Computed values

Task: estimate the r2SCAN result for an O vacancy near an interface of the Hf₀.₅Zr₀.₅O₂/SiO₂/Si(001) stack (3.7 Å into the amorphous Hf0.5Zr0.5O2 from interface 3, the second interface of SiO2 with Hf0.5Zr0.5O2, at a site bonded to 2 Hf + 1 Zr) (remark: one site in one model; shallow levels aren't counted; a lower structure may be missing).
Answer: equilibrium trap charge state with EF at Ev of Si 2 e and q at EF = E_CBM of Si 0.00 e

Q: What does scalar-relativistic r2SCAN give for a pair of neutral Y and Mo atoms in vacuum (lowest electronic state found, relative to the separate atoms) (remark: not checked against measurements)?
A: The interaction energy at a separation of 0.3 Å is 9985.6 eV, the interaction energy at a separation of 0.35 Å is 6721.8 eV, the interaction energy at a separation of 0.4 Å is 4776.5 eV, the interaction energy at a separation of 0.45 Å is 3391.7 eV, the interaction energy at a separation of 0.5 Å is 2423.1 eV and the interaction energy at a separation of 0.6 Å is 1341.2 eV.

Q: What does CCSD(T)//ωB97X-D3(BJ) give for the WBr₃⁺ + Cl + 2e⁻ channel in electron ionization of gaseous WClBr₃ (remark: not checked against measurements; a ground state's spin is unsure)?
A: The thermodynamic threshold energy at 0 K is 11.78 eV.

Q: What does collision-limit rate theory on r2SCAN-D4//ωB97X-D3(BJ) give for the gas-phase protolysis Cu(acac)2 + CH3OH → Cu(CH3O)(acac) + Hacac (Hacac: acetylacetone (enol), acac: acetylacetonate) (remark: the same calculation in ωB97M-V missed its lab check on rates; no saddle was found, and the real rate may be far lower)?
A: The log10 rate constant (upper bound, cm3 molecule-1 s-1, 100 °C, high-P limit) is -20.7, the log10 rate constant (upper bound, cm3 molecule-1 s-1, 200 °C, high-P limit) is -17.8, the log10 rate constant (upper bound, cm3 molecule-1 s-1, 300 °C, high-P limit) is -16.0 and the log10 rate constant (upper bound, cm3 molecule-1 s-1, 400 °C, high-P limit) is -14.6.

Q: What does transition-state theory on r2SCAN+rVV10 give for bis(acetylacetonato)dioxomolybdenum adsorbed on a full inhibitor layer of aniline (bound by aniline → C6H6N* + ½ H2; 2.6 per nm²), less one molecule per cell, on clean molybdenum (110) surface (1.54 nm² cell, gas at 10 Pa) (remark: not checked against measurements; with estimated vibrations)?
A: The log10 of the fractional coverage of physisorbed or chemisorbed intact molecules in equilibrium with the gas at 250 °C, not counting reactions is 0.0.

Task: estimate the HSE06 (relaxed in HSE06) result for H_i defect in amorphous Ga-Zn oxide, cation ratio Ga:Zn = 2:1 (168-atom sample no. 8) (remark: a learned potential made the glass; the activation energy is too high, to judge by measurements).
Answer: macroscopic migration barrier, highest saddle on the easiest long-range path minus deepest-site energy, q = +1 1.38 eV

Task: estimate the rev-vdW-DF2 result for the surface reaction SiH₃N(CH₃)₂(ad) → N(CH₃)₂(ad) + SiH₃(ad) on Si-terminated MoSi₂(10-11) (hexagonal phase).
Answer: N-Si separation at the saddle point for the dissociating bond 2.00 Å, abs(ν_imag) at the TS, rigid slab 218 cm⁻¹, net Bader charge of the adsorbate at the transition state -0.25 e and zero-point energy correction to the forward activation energy -0.02 eV

Q: What does rev-vdW-DF2 give for the reaction TaCp(CO)3* → Ta(CO)3* + (Cp)* on Al-terminated Al3Ta(110) (remark: this method puts whole depositions too far uphill)?
A: The ΔE_rxn (species adsorbed separately) is 0.18 eV.

Q: What does r2SCAN+rVV10 give for an isolated slab with 8 metal-atom layers built from bulk ferroelectric Pca21 Hf₀.₅Zr₀.₅O₂ in the (011) orientation (polar axis c, Hf and Zr in alternate planes, 1×2 cell, with 1 × (O²⁻ added on the positive face and O²⁻ taken off on the negative face) per 75 Å² cell) (remark: not checked against measurements)?
A: The effective coordination number in cation layer 1, counted from the positively polarized surface is 5.2, the effective coordination number in cation layer 2, counted from the positively polarized surface is 6.7, the effective coordination number in cation layer 3, counted from the positively polarized surface is 6.9, the effective coordination number in cation layer 4, counted from the positively polarized surface is 6.8, the effective coordination number in cation layer 5, counted from the positively polarized surface is 6.8 and the effective coordination number in cation layer 6, counted from the positively polarized surface is 6.6.

Task: estimate the RPBE result for an individual Au atom on the (111) surface of Pd (remark: the same calculation in r2SCAN+rVV10 missed its lab check on barriers; the slab's magnetism may be an artefact).
Answer: minimum activation energy for surface diffusion by hopping 0.110 eV

Q: What does r2SCAN+rVV10 give for the etch step (*O)SiCl3 + HF(g) → *OH + SiCl3F(g) (HF breaking the last Si-O back bond; once the site has reacted with 2 HCl) on amorphous SiO₂ surface bearing 4.1 OH per square nanometer (at the Si that starts bonded to O at 1.61, Cl at 2.01, Cl at 2.03 and Cl at 2.04 Å, whose 1.61 Å bond breaks, 1.45 nm² cell) (remark: not checked against measurements; a better way to the gas may need less; one patch of a glass that a learned potential made; one site of one small amorphous model; the surface is metastable, as it has a lower form)?
A: The desorption energy E_des of the volatile product is 0.33 eV.

Q: What does PBE0-D3(BJ)/SMD//B3LYP-D4 give for the aqueous reaction Si(OH)2(CH3)(OSiH3) + HCl → SiCl(OH)2(CH3) + SiH3(OH) (undissociated molecules at 1 mol/L in pure water, no explicit solvent) (remark: checked against only a few measurements)?
A: The ΔG of reaction (25 °C) is 3.0 kJ/mol.

Task: estimate the transition-state theory on rev-vdW-DF2//r2SCAN+rVV10 result for the reaction [C6H5S]* + HfCp(NMe2)3 → NMe2* + [C6H5S]Hf(C5H5)(NMe2)2 (HfCp(NMe2)3 = (cyclopentadienyl)tris(dimethylamido)hafnium) at a full inhibitor layer of benzenethiol (bound by PhSH → C6H5S* + ½ H2; 5.4 per nm²) on clean copper (111) surface (1.48 nm² cell, gas at 10 Pa) (remark: not checked against measurements; a surface atom is drawn up, over an unknown barrier; an inhibitor lifts off the surface, over an unknown barrier; from a constrained structure, not a true saddle; with estimated vibrations).
Answer: Arrhenius activation energy Ea with the adsorbed state as initial state, T = 250 °C 1.47 eV, log10 of the first-order rate constant for reaction of the adsorbed species, in s⁻¹, at 250 °C -1.4, log10(k_−1/s⁻¹) for the reverse step at 250 °C 7.9 and log10 of the gross forward rate per site in s⁻¹ at 250 °C, not corrected for the reverse reaction -11.7

Q: What does transition-state theory on r2SCAN+rVV10 give for diethyl disulfide adsorbed on clean ruthenium (0001) surface (1.01 nm² cell)?
A: The activation energy for molecular desorption from the Arrhenius equation at 250 °C is 0.84 eV, the lg(A/s⁻¹) for desorption of the undissociated molecule, T = 250 °C is 16.7, the log10 of the rate constant for non-dissociative desorption in s⁻¹ at 150 °C is 6.7, the log10 of the rate constant for non-dissociative desorption in s⁻¹ at 250 °C is 8.6, the log10 of the rate constant for non-dissociative desorption in s⁻¹ at 350 °C is 9.9 and the log10 of the rate constant for non-dissociative desorption in s⁻¹ at 450 °C is 10.8.

Task: estimate the B3LYP-D4/C-PCM with no outer waters result for [Fe(C₄H₅O₆)(H₂O)₄]²⁺ dissolved in water (octahedral, sextet, ligand bound by 1 alcohol OH and 1 carboxyl O, protonated at alcohol O, carboxyl O and coordinated alcohol O; ligand, in any protonation state: L-tartrate).
Answer: largest harmonic wavenumber 3798 cm⁻¹

Q: What does PBEsol give for (In, F)-codoped TiO₂ in the α-PbO₂ structure (1 In_Ti + 1 F_O in 8 f.u.) (lowest arrangement found, stress-free) (remark: the same calculation in r2SCAN+rVV10 missed its lab check; these methods wrongly put other TiO2 phases below rutile; the α-PbO2-type cell's phonons weren't tested)?
A: The ΔE vs. rutile is -12.9 meV per formula unit.

Q: What does HSE06 give for Pd₅TlSe [P4/mmm] (r2SCAN structure)?
A: The ρλ along the a axis at constant λ is 20.5 ×10⁻¹⁶ Ω m², the ρλ along the c axis at constant λ is 21.9 ×10⁻¹⁶ Ω m² and the resistivity times electron mean free path (same λ for all states, from the directional mean of the conductivity) is 20.9 ×10⁻¹⁶ Ω m².

Task: estimate the LAK ΔSCF on r2SCAN geometries result for an O atom (neighbours Ga at 1.92 Å (which has 5 O), In at 2.08 Å (6 O), In at 2.11 Å (6 O)) in amorphous In-Ga-Zn-O (In:Ga:Zn = 2:1:1) (defect-free, quenched sample 4) (remark: not checked against measurements; a learned potential made the glass).
Answer: O 1s chemical shift in binding energy, referenced to the average of all O sites in the defect-free film -0.58 eV

Q: What does PBE0-D3(BJ)//ωB97X-D3(BJ) give for gaseous Hf(MeCp)2Me(OMe) (name: methoxo(methyl)bis(methylcyclopentadienyl)hafnium) (remark: not checked against measurements)?
A: The vertical IE is 7.68 eV and the ionization energy (adiabatic) is 7.37 eV.

Task: estimate the transition-state theory on r2SCAN+rVV10 result for tetraisopropoxohafnium adsorbed on β-Si₃N₄(0001) with 6.0 OH/nm² and 6.0 NH/nm² (1.50 nm² cell) (remark: not checked against measurements; the slab has a lower form).
Answer: activation energy for molecular desorption from the Arrhenius equation at 250 °C 1.63 eV, lg(A/s⁻¹) for desorption of the undissociated molecule, T = 250 °C 21.6, log10 of the rate constant for non-dissociative desorption in s⁻¹ at 150 °C 2.2, log10 of the rate constant for non-dissociative desorption in s⁻¹ at 250 °C 5.9, log10 of the rate constant for non-dissociative desorption in s⁻¹ at 350 °C 8.4 and log10 of the rate constant for non-dissociative desorption in s⁻¹ at 450 °C 10.2

Task: estimate the RPBE result for a 5-atom Ni cluster on W(110) (unreacted with the surface) (remark: the same calculation in r2SCAN+rVV10 missed its lab check).
Answer: energy of the heaped or upright form less the flat-lying form 1.30 eV

Task: estimate the r2SCAN+rVV10 result for polar orthorhombic HfO₂ (space group Pca2₁) (stress-free, uniform polarization reversal through the tetragonal structure).
Answer: Psp (half the switching charge along c) 53.9 μC cm⁻², average anion displacement during polarization switching, measured against the cations 0.572 Å and effective charge of an anion over its travel -1.95 e

Q: What does HSE06 on r2SCAN geometries give for the nearest metal to an H on metal at an O vacancy holding two H (charge 0) in low-density non-crystalline InGaZnO₄ (mass density 5.53 g/cm³) (remark: such values missed their lab check; a learned potential made the glass; some sites include a lasting rearrangement of the glass)?
A: The ⁶⁷Zn QCC magnitude (C_Q), avg. of 4 sites where the metal is Zn is 21.7 MHz, the minimum magnitude of the ⁶⁷Zn quadrupolar coupling constant C_Q over 4 sites where that atom is Zn is 6.7 MHz, the unsigned ⁶⁷Zn QCC (C_Q), max. over 4 Zn sites is 47.6 MHz, the SD (1σ) of abs(C_Q) for ⁶⁷Zn over 4 Zn sites is 17.9 MHz, the ⁷¹Ga nuclear quadrupole coupling constant C_Q (mean absolute value, 6 sites with Ga in that position) is 14.8 MHz and the ⁷¹Ga nuclear quadrupole coupling constant C_Q (smallest absolute value, 6 sites with Ga in that position) is 7.8 MHz.

Q: What does RPBE give for the fcc Cu(111) / Zr-terminated CuAl2-type Zr2Si(110) junction (listed from the bottom up, matched at 13:3 surface cells, strained by up to 1.4%, each crystal's close-packed rows turned from the last one's by 11°) (remark: the same calculation in r2SCAN missed its lab check; an idealized interface)?
A: The Cu/Zr₂Si work of adhesion, Cu lower and Zr₂Si upper is 2.36 J/m2.